WNi2Os3 (P21/m) was studied in GGA-PBE, where its V/N equals 13.4 Å³ per atom.

Within r2SCAN+rVV10, rhombohedral TlPdBr3 (No. 167) is found to have a V/N of 27.1 Å³ per atom.

Within r2SCAN meta-GGA, orthorhombic Li8Zr2N5 (No. 44) is found to have a V/N of 10.9 Å³ per atom.

triclinic P4S14 (No. 1) was studied in r2SCAN+D4, where its V/N equals 27.8 Å³ per atom.

Within HSE06 hybrid DFT, trigonal Pb2ThGe2O8 (No. 143) is found to have a calculated direct band gap of 3.96 eV.

Li3Bi (P63/mmc) was studied in GGA-PBE, where its V/N equals 21.2 Å³ per atom.

Within r2SCAN meta-GGA, Li2PdBi2 (P21/c) is found to have a V/N of 23.6 Å³ per atom.

Within r2SCAN+rVV10, MnU2O6 (Immm) is found to have a V/N of 12.2 Å³ per atom.

rhombohedral HgPd2F6 (No. 146) was studied in r2SCAN meta-GGA, where its V/N equals 15.7 Å³ per atom.

Within r2SCAN meta-GGA, orthorhombic Na3CdO(PO4) (No. 33) is found to have an enthalpy of formation of -2.09 eV atom⁻¹.

tetragonal NbI4Cl (No. 79) was studied in r2SCAN+rVV10, where its V/N equals 38.4 Å³ per atom.

Within PBEsol+DMFT at 600 K with a fixed double counting, paramagnetic, cubic MgTi2Se4 (No. 227) (double counting: fixed, kelvin: 600) is found to have a DMFT bandgap Eg in the PM phase of 0.0 eV, a DMFT quasiparticle mass enhancement m*/mb of 2.3, a γ_DMFT per f.u. of 61.0 mJ/(mol K²), a maximum persistent local magnetic moment along one axis in the paramagnetic state (DMFT) of 0.8 Bohr magnetons and a max. local √⟨m_z²⟩ (DMFT) of 1.57 Bohr magnetons.